First-principles data

crystal & space group & case & theory & remark & E$_{f}$ [eV] \\
\hline
TiTa$_{2}$NbC$_{3}$ & R3m, No. 160 & neutral Ti$_\text{Ta}$ defect (site 1 of 2), 28-site supercell, all Δμ = 0 relative to the elemental phases & mBEEF & doubtful: it includes the strain energy of another functional's geometry & -0.71 \\
FePt2Ga & I4/mmm & neutral Ga-on-Pt antisite, 32-atom cell, from the pure elements & PET-OMat-S (machine-learned potential) & - & 0.99 \\
Hf2In4Ga & P4/mbm & neutral Ga interstitial, 28-atom cell, from the pure elements & revTPSS & - & 0.55 \\
KZnSb & P$\bar{6}$m2, No. 187 & neutral V$_\text{Zn}$ defect, 24-site supercell, all Δμ = 0 relative to the elemental phases & r2SCAN meta-GGA & doubtful & 1.44 \\